First-principles data

1. LiInPo2 [I-42d]: r2SCAN with spin-orbit coupling CBM Rashba splitting parameter calculated with r²SCAN 1.55 eV Å, proportion of conduction band edge spin polarization along one axis, r2SCAN meta-GGA 50 %, overall weight of one spin axis in the CB-edge spin texture with the r2SCAN meta-GGA 50 %, valley splitting at the valence band maximum (r2SCAN) 0.000 meV
2. PbGa2O4 [Ama2]: r2SCAN with spin-orbit coupling CBM Rashba splitting parameter calculated with r²SCAN 1.09 eV Å, proportion of conduction band edge spin polarization along one axis, r2SCAN meta-GGA 100 %, overall weight of one spin axis in the CB-edge spin texture with the r2SCAN meta-GGA 100 %, valley splitting at the valence band maximum (r2SCAN) 0.000 meV